RhEu2Si3 [Pmm2]
functional: DFT-r2SCAN
incompressibility: 78 GPa